r2SCAN meta-GGA gives MgNaKSiS$_4$ in I222 a mean interatomic distance between potassium and its 14 nearest neighbouring atoms of 3.367 Å.